When W3MoSe8 (Imm2) (-3% biaxial strain in the (010) plane) is calculated with PBE+D3(BJ) (remark: doubtful), the electron band mass is 0.39 mₑ.
We ran LDA on SrBaRu2O6 (I-42m) and found that its theoretical band gap E_g is 0.00 eV.
We ran GGA-PBEsol on MgScSe2I (I-4m2) (at 6 GPa) and found that its V/N is 25.7 Å3/atom.
When MnMoP2 (P-6m2) (at 3 GPa) is calculated with HSE, the theoretical band gap E_g is 0.00 eV.